According to r²SCAN with HSE06 band edges, largely disordered OsPb on amorphous Al2O3 (remark: a learned potential made the glass; doubtful) has a hole barrier of 4.318 eV.
According to DFT-r2SCAN, the Be$_{4}$B/3C-SiC(110) metal-semiconductor junction has an interface energy of 2.36 J/m².
According to DFT-r2SCAN, the V$_{2}$Ga$_{5}$/β-Ga$_{2}$O$_{3}$(100) metal-semiconductor junction has an interface energy of 1.65 J/m².
According to r²SCAN+rVV10 with HSE06 band edges, I41/amd ScVO4(101) on F-43m Li2AgSb(110) has a valence offset (film less substrate) of -4.31 eV and a conduction offset (film less substrate) of -0.84 eV.